Computed values

| crystal | space group | functional | distance to the next valence band [eV] |
|---|---|---|---|
| Cs4RbK3H8 | R-3m | r2SCAN+rVV10 | 0.00 |
| strontium tetrahydroborate | Pbcn | r2SCAN meta-GGA | 0.15 |